DFT results

PBEsol on HSE06 geometries run on 2H-AlN, C–C defect pair (C_N–C_N), charge +1, spin 1/2, about Cs symmetry, nucleus: Al with 3 N at 1.87 to 1.90 Å and 1 C at 2.04 Å, 2.04 Å from the atom with the most spin, mean of 2 alike (remark: this charge is never the stable one) finished: quadrupole coupling constant CQ(²⁷Al) = 6.89 MHz, net spin within the atom's Voronoi cell = 0.048 electrons
r2SCAN on HSE06 geometries run on α-Al₂O₃ (R3̄c, rhombohedral), Mn-for-Al substitution (Mn_Al), charge +1, spin 3/2, about C3 symmetry, nucleus: Al with 6 O at 1.83 to 2.02 Å, 2.66 Å from the atom with the most spin finished: quadrupole coupling constant CQ(²⁷Al) = 4.47 MHz, net spin within the atom's Voronoi cell = 0.002 electrons